[GGA-PBEsol] (010) orthorhombic W₂Mo surface (space group Fmmm), 6.7 Å thick layer: work function φ = 4.90 eV
[GGA-PBE] (001) monoclinic RuNiSi₂ surface (space group P2₁), 9.1 Å thick layer: work function φ = 4.52 eV